Task: estimate the rev-vdW-DF2 with HSE06 band edges result for Fe on Mg's site in MgAl2O4 spinel in Fd-3m (with the pure elements as reservoirs) (remark: not checked against measurements).
Answer: midgap formation energy 3.96 eV and energetically most favorable charge state, Fermi level halfway between VBM and CBM 1 e